Simulation summary

1. Im-3m molybdenum(110) grown on Pnma nickel monosilicide (001): r2SCAN+rVV10 interfacial work of separation 4.17 J/m^2, shortest distance across the interface 2.42 Å, contact potential difference Φ(Mo) − Φ(NiSi) 0.0913 eV
2. P4/mmm titanium aluminide (101) grown on P42/mnm tin dioxide (101): r2SCAN+rVV10 (remark: this method failed a lab check: work of separation) interfacial work of separation 4.81 J/m^2
3. Fm-3m barium fluoride (110) grown on Fm-3m lithium iodide (110), fit 3: r2SCAN+rVV10 interfacial work of separation 0.548 J/m^2, shortest distance across the interface 1.82 Å, interface dipole potential step ΔV -1.54 eV
4. P63/mmc thulium(10-10) grown on F-43m zinc sulfide (110), fit 2: r2SCAN+rVV10 (remark: this method failed a lab check: work of separation) interfacial work of separation 2.09 J/m^2
5. Fm-3m Li2O(111) on P63/mmc LiNbO2(0001): r2SCAN+rVV10 interfacial work of separation 1.42 J/m^2, shortest distance across the interface 1.86 Å, interface dipole potential step ΔV 0.996 eV
6. Pm-3m BaMoO3(100) on I4/mcm CuAl2(110): r2SCAN+rVV10 interfacial work of separation 2.20 J/m^2, shortest distance across the interface 1.83 Å, contact potential difference Φ(BaMoO3) − Φ(CuAl2) -1.10 eV
7. I41/a strontium tungstate (001) grown on I41/a SrZnF4(001): r2SCAN+rVV10 interfacial work of separation 1.37 J/m^2, shortest distance across the interface 2.48 Å, interface dipole potential step ΔV 0.0189 eV
8. P3121 aluminum phosphate (10-10) grown on Pna21 magnesium silicon nitride (010): r2SCAN+rVV10 interfacial work of separation 1.31 J/m^2, shortest distance across the interface 1.77 Å, interface dipole potential step ΔV -1.11 eV
9. P-3m1 magnesium chloride (0001) grown on P-1 Nb2Se9(010): r2SCAN+rVV10 interfacial work of separation 0.127 J/m^2, shortest distance across the interface 3.30 Å, interface dipole potential step ΔV -0.0247 eV
10. Fm-3m strontium fluoride (111) grown on I4/m digallium pentatelluride (100): r2SCAN+rVV10 interfacial work of separation 0.189 J/m^2, shortest distance across the interface 3.25 Å, interface dipole potential step ΔV 0.139 eV
11. Pnma CaH2(011) on R-3m LaCuO2(01-12): r2SCAN+rVV10 interfacial work of separation 1.11 J/m^2, shortest distance across the interface 2.29 Å, interface dipole potential step ΔV 0.500 eV
12. Pm-3m lanthanum aluminate (110) grown on Pnma neodymium gallate (100): r2SCAN+rVV10 interfacial work of separation 3.69 J/m^2, shortest distance across the interface 1.89 Å, interface dipole potential step ΔV -0.616 eV
13. Cmcm zirconium disilicide (021) grown on F-43m zinc sulfide (110): r2SCAN+rVV10 (remark: this method failed a lab check: work of separation) interfacial work of separation 1.12 J/m^2
14. Fm-3m calcium fluoride (111) grown on Fm-3m lithium oxide (111): r2SCAN+rVV10 interfacial work of separation 0.271 J/m^2, shortest distance across the interface 2.18 Å, interface dipole potential step ΔV 0.0120 eV
15. Fm-3m Li2Se(110) on Fm-3m Li2S(110), fit 3: r2SCAN+rVV10 interfacial work of separation 1.32 J/m^2, shortest distance across the interface 2.46 Å, interface dipole potential step ΔV 0.313 eV
16. F-43m copper(I) iodide (100) grown on Pnma antimony selenide (100): r2SCAN+rVV10 interfacial work of separation 0.209 J/m^2, shortest distance across the interface 2.33 Å, interface dipole potential step ΔV 0.986 eV
17. P2/c yttrium tantalate (001) grown on F-43m aluminum phosphide (110): r2SCAN+rVV10 interfacial work of separation 1.29 J/m^2, shortest distance across the interface 1.83 Å, interface dipole potential step ΔV -1.28 eV
18. Fm-3m calcium fluoride (110) grown on R-3m calcium cyanamide (01-12): r2SCAN+rVV10 interfacial work of separation 1.15 J/m^2, shortest distance across the interface 2.42 Å, interface dipole potential step ΔV -1.31 eV
19. Fm-3m actinium dihydride (111) grown on P-3m1 magnesium chloride (0001): r2SCAN+rVV10 (remark: this method failed a lab check: work of separation) interfacial work of separation 0.201 J/m^2
20. Fm-3m platinum(110) grown on Pnma Pt3Ge2(101), fit 3: r2SCAN+rVV10 interfacial work of separation 3.44 J/m^2, shortest distance across the interface 2.30 Å, contact potential difference Φ(Pt) − Φ(Pt3Ge2) 0.546 eV
21. R-3m bismuth(01-12) grown on P42/mnm zinc antimonate (100): r2SCAN+rVV10 (remark: this method failed a lab check: work of separation) interfacial work of separation 0.692 J/m^2
22. P42/n Zr3Si(110) grown on P42/n Zr3Ge(110), fit 2: r2SCAN+rVV10 interfacial work of separation 4.12 J/m^2, shortest distance across the interface 2.74 Å, contact potential difference Φ(Zr3Si) − Φ(Zr3Ge) -0.132 eV
23. P6/mmm hafnium diboride (10-11) grown on Cmcm Pd3S(001): r2SCAN+rVV10 interfacial work of separation 3.35 J/m^2, shortest distance across the interface 2.21 Å, contact potential difference Φ(HfB2) − Φ(Pd3S) -0.810 eV
24. P21/c hafnium oxide (11-1) grown on F-43m cadmium telluride (100): r2SCAN+rVV10 interfacial work of separation 0.472 J/m^2, shortest distance across the interface 2.36 Å, interface dipole potential step ΔV -0.499 eV